amorphous InGaZnO₄ (a-InGaZnO₄), O atom (of a hydroxyl; neighbours Zn at 1.94 Å (which has 4 O), In at 2.14 Å (6 O), Zn at 2.14 Å (5 O); H at 0.986 Å; 0.99 Å from the defect) at interstitial H (charge +1; as a hydroxyl; nearest metals In at 2.4 Å, Zn at 2.5 Å, Zn at 2.6 Å, In at 2.6 Å and Ga at 2.7 Å), spectrum broadened by 1 eV, photon energies calibrated using the experimental ZnO peak / LAK with a full core hole on r2SCAN geometries (remark: not checked against measurements; a learned potential made the glass) / peak cross-section of the O K-edge absorption (1st of 2 peaks): 0.90 Mb / peak cross-section of the O K-edge absorption (2nd of 2 peaks): 1.86 Mb